Computed values

ωB97M-V//ωB97X-D3(BJ) gives the gas-phase dissociative electron attachment e⁻ + SiI(OMe)2 → Si(OMe)2 + I⁻ (remark: not checked against measurements) a thermodynamic energy threshold E_thr at 0 K of -1.82 eV.

CCSD(T)//ωB97X-D3(BJ) predicts that the RuF⁺ + O + 2e⁻ channel in electron ionization of gaseous RuOF (remark: not checked against measurements; some of this molecule's thresholds have a large triples correction; a ground state's spin is unsure) has a thermodynamic energy threshold E_thr at 0 K of 13.55 eV.

B2GP-PLYP-D3(BJ)//ωB97X-D3(BJ) predicts that the gas-phase dissociative electron attachment e⁻ + Si(OEt)3 → Si(OEt)2 + OEt⁻ (remark: not checked against measurements) has a thermodynamic energy threshold E_thr at 0 K of 1.25 eV.

CCSD(T)//ωB97X-D3(BJ) gives the gas-phase dissociative electron attachment e⁻ + Se(iPr)Cl → Se(iPr) + Cl⁻ (remark: not checked against measurements) a thermodynamic energy threshold E_thr at 0 K of -0.85 eV.

ωB97M-V//ωB97X-D3(BJ) gives ion-pair production in the gas phase (e + TaO(NH2)2 → Ta(NH2)2⁺ + O⁻ + e) (remark: not checked against measurements; a ground state's spin is unsure) a thermodynamic energy threshold E_thr at 0 K of 13.12 eV.

ωB97M-V//ωB97X-D3(BJ) predicts that the gas-phase dissociative electron attachment e⁻ + AlMe(SiH3) → AlMe + SiH3⁻ (remark: not checked against measurements) has a thermodynamic energy threshold E_thr at 0 K of -0.13 eV.

PBE0-D3(BJ)//ωB97X-D3(BJ) gives ion-pair production in the gas phase (e + WSF3 → WSF2⁺ + F⁻ + e) (remark: not checked against measurements) a thermodynamic energy threshold E_thr at 0 K of 10.37 eV.

PBE0-D3(BJ)//ωB97X-D3(BJ) predicts that the reaction HfF4(PH3)(g) + e⁻ → HfF4(g) + PH3⁺(g) + 2e⁻ (remark: not checked against measurements) has a thermodynamic energy threshold E_thr at 0 K of 10.13 eV.